Computed values

When HfZr$_2$TiO$_8$ (space group #6) (+0.5% uniaxial strain along [001]) is calculated with DFT-PBEsol, the longest O–X distance (X = first-shell neighbor) is 2.168 Å and the mean lateral strain ε$_{lat}$ is -0.211 %. We ran DFT-r2SCAN on TaVO$_5$ (space group #63) (at 4 GPa) and found that its longest O–X distance (X = first-shell neighbor) is 1.956 Å and its ΔV/V is -5.353 %.